compound  space group  case  method  remark  result
Al₂O₃/Si(001) interface with a nearby oxygen vacancy  -  5.3 Å into amorphous Al₂O₃ from interface 2, the lower (001) face of Si against Al₂O₃, site bonded to 3 Al  HISS  one site in one model; shallow levels aren't counted; includes a wider rearrangement of the stack; a lower structure may be missing  preferred charge state for a Fermi level at the Si valence-band edge 2 e; equilibrium defect charge for the Fermi level at E_C of Si 0.00 e
Mo(110)-(2×1) with 0.5 ML of O in threefold hollow sites  -  C atom (bonded to 3 H and N; one of 2 alike) of intact adsorbed SiH3(NMe2), at a coverage of 0.89/nm²  r²SCAN ΔSCF on r²SCAN+rVV10 geometries  not checked against measurements; at best metastable, as a reacted form is lower  initial-state part of the C 1s shift (relative to C bonded to 3 H and N in gaseous SiH3(NMe2), after adding the adsorbate-free surface's work function) 0.87 eV
wurtzite GaN  -  Sc_Ga–V_Ga complex, most favourable atomic arrangement for each defect charge  HSE06  the spin is unsure; not checked against measurements  formation energy relative to the unstrained crystal at -1.5% hydrostatic volume strain, defect charge 0 160 meV; formation energy relative to the unstrained crystal at +1.5% hydrostatic volume strain, defect charge 0 -177 meV; formation enthalpy change of the defect in charge state 0 with -2% equibiaxial strain in the (001) plane 366 meV; formation enthalpy change of the defect in charge state 0 with +2% equibiaxial strain in the (001) plane -505 meV; formation enthalpy change of the defect in charge state 0 with uniaxial loading along [100] to -1% strain, preferred orientation 67 meV; formation enthalpy change of the defect in charge state 0 with uniaxial loading along [100] to +1% strain, preferred orientation -85 meV
4H-SiC  P63mc  Al on Si's site next to Sc on Si's site, 4H polytype, charge -1, spin 1/2, on the hexagonal site of Si and the quasi-cubic site of Si, about Cs symmetry, nucleus: Si with 4 C at 1.83 to 1.88 Å, 1.83 Å from the atom with the most spin, mean of 2 alike  r²SCAN on HSE06 geometries  -  net unpaired spin inside the atomic Voronoi polyhedron 0.000 electrons